First-principles data

compound; space group; case; method; remark; result
CrB-type ScSi; Cmcm; Pb substituting for Sc, 1 in 14; SG4; -; density of states within about 0.4 eV of the Fermi level 0.535 states/eV per atom
Ca3Cu2Zn2Sb4; No. 164; point defect Zn_{Sb}^{0} (4-fold site), 44 atoms per supercell; r2SCAN; -; density of states within about 0.4 eV of the Fermi level 0.165 states/eV per atom
Zr2TiMo3N6; No. 149; -; optB88-vdW; -; density of states within about 0.4 eV of the Fermi level 0.358 states/eV per atom
TiRhPdGa; No. 119; point defect Pb_{Ga}, sublattice concentration 1/8; HSE06; -; density of states within about 0.4 eV of the Fermi level 0.402 states/eV per atom
Sc2CrC2; No. 12; -; r2SCAN-L; -; density of states within about 0.4 eV of the Fermi level 0.603 states/eV per atom
C15b MgYNi4; -; -; mBEEF; -; density of states within about 0.4 eV of the Fermi level 0.751 states/eV per atom
V3Mo2Ru; No. 123; -; r2SCAN; -; density of states within about 0.4 eV of the Fermi level 0.649 states/eV per atom
Ti6NbMoC4; R3m; neutral C vacancy (next to 1 Mo, 1 Nb and 4 Ti), 24-atom cell; HSEsol; -; density of states within about 0.4 eV of the Fermi level 0.512 states/eV per atom
Hf2TaSe6; -; 2D sheet; PBEsol; -; density of states within about 0.4 eV of the Fermi level 0.344 states/eV per atom
Au2CuPbTe4; No. 42; -; r2SCAN+rVV10; -; density of states within about 0.4 eV of the Fermi level 0.497 states/eV per atom
Ti2Ru3Ga; No. 164; point defect In_{Ga}, sublattice concentration 1/6; r2SCAN; -; density of states within about 0.4 eV of the Fermi level 0.548 states/eV per atom
Zr3AlC2 MAX phase; -; point defect Hg_{Al}, sublattice concentration 1/6; LDA; -; density of states within about 0.4 eV of the Fermi level 0.356 states/eV per atom
Sc3Ti5N8; R-3m; O substituting for N (next to 3 Sc and 3 Ti), 12.5% O; HSE12s; -; density of states within about 0.4 eV of the Fermi level 0.294 states/eV per atom
YRh4Ge2; No. 136; point defect Pt_{Rh}, sublattice concentration 1/16; HSE12; -; density of states within about 0.4 eV of the Fermi level 0.394 states/eV per atom
Mn4AuC2As; No. 187; point defect V_{C}^{0}, 32 atoms per supercell; r2SCAN; -; "density of states within about 0.4 eV of the Fermi level 0.439 states/eV per atom; spin polarisation near the Fermi level -25.08 %; net spin moment of the cell 42.83 μB; largest spin moment on one atom 3.207 μB"
Mg2RuPt9; No. 123; point defect Ag_{Pt} (site 3 of 4), sublattice concentration 1/18; PBEsol; -; density of states within about 0.4 eV of the Fermi level 0.934 states/eV per atom
VPd3; No. 221; point defect Lu_{Pd}, sublattice concentration 1/24; HSE06; -; "density of states within about 0.4 eV of the Fermi level 0.303 states/eV per atom; spin polarisation near the Fermi level 31.42 %; net spin moment of the cell 16.16 μB; largest spin moment on one atom 2.046 μB"
Ti4Co7Ge3Si3; R3m; neutral Ge-on-Co antisite (6-fold site), 34-atom cell; PBEsol; -; density of states within about 0.4 eV of the Fermi level 0.779 states/eV per atom
YAuSi; No. 194; -; rVV10; -; density of states within about 0.4 eV of the Fermi level 0.458 states/eV per atom
Ti3Ni4; No. 148; -; HSE06; -; density of states within about 0.4 eV of the Fermi level 0.504 states/eV per atom
MgLa2Zn3Al4; No. 21; point defect Hg_{Al} (site 1 of 3), sublattice concentration 1/12; PBEsol; -; density of states within about 0.4 eV of the Fermi level 0.361 states/eV per atom
HfZrNb2N4; No. 156; point defect Nb_{Zr}^{0}, 32 atoms per supercell; HSE06; -; density of states within about 0.4 eV of the Fermi level 0.196 states/eV per atom
Mg2Tl; No. 157; -; HSE06; -; density of states within about 0.4 eV of the Fermi level 0.304 states/eV per atom
La4YSe5; No. 139; point defect Cl_{Se} (next to 6 La), sublattice concentration 1/25; LDA; -; density of states within about 0.4 eV of the Fermi level 0.515 states/eV per atom
La2PtCu3Al4; No. 115; point defect Cd_{Al} (site 2 of 3), sublattice concentration 1/16; rev-vdW-DF2; -; density of states within about 0.4 eV of the Fermi level 0.657 states/eV per atom
Sc12FeAl3; P4/mmm; Zr substituting for Sc (site 2 of 5), 1 in 24; r2SCAN; doubtful: the cell isn't fully relaxed; "density of states within about 0.4 eV of the Fermi level 0.965 states/eV per atom; spin polarisation near the Fermi level 30.49 %; net spin moment of the cell 6.93 μB; largest spin moment on one atom 3.128 μB"
Pd6Ag5Bi; Cmmm; -; HSE06; -; density of states within about 0.4 eV of the Fermi level 0.244 states/eV per atom
Y4CNS2; No. 164; point defect S_{N}^{0}, 32 atoms per supercell; r2SCAN; -; density of states within about 0.4 eV of the Fermi level 0.225 states/eV per atom
NbMoS3Se; No. 1; -; r2SCAN+D3(BJ); -; density of states within about 0.4 eV of the Fermi level 0.460 states/eV per atom
Ba2Au3Sn4Ge; No. 115; point defect V_{Sn}^{0} (site 1 of 3), 30 atoms per supercell; r2SCAN+rVV10+SOC; -; density of states within about 0.4 eV of the Fermi level 0.372 states/eV per atom
MgYCo2Cu2; No. 44; -; r2SCAN-L; -; "density of states within about 0.4 eV of the Fermi level 0.663 states/eV per atom; spin polarisation near the Fermi level -25.13 %; largest spin moment on one atom 1.096 μB"
alpha-MoB2; P6/mmm; N substituting for B, 6.25% N; LDA; -; density of states within about 0.4 eV of the Fermi level 0.378 states/eV per atom